First-principles data

AgMgGaF6 in P-31c, at 300 K by r²SCAN -> median phonon MFP for thermal transport 8.0 nm, κ-weighted median phonon speed 1.9 km/s, median heat-carrier lifetime 4.3 ps
BaZrN₂ in P4/nmm, #129, at 300 K by r²SCAN -> median phonon MFP for thermal transport 7.6 nm, κ-weighted median phonon speed 2.5 km/s, median heat-carrier lifetime 4.8 ps
CuSbAs₂ in I-42d, #122, at 300 K by r2SCAN+rVV10 -> median phonon MFP for thermal transport 100 nm, κ-weighted median phonon speed 2.1 km/s, median heat-carrier lifetime 44 ps
ZrO2 in Pnma, at 600 K by r²SCAN -> median phonon MFP for thermal transport 23 nm, κ-weighted median phonon speed 3.8 km/s, median heat-carrier lifetime 5.8 ps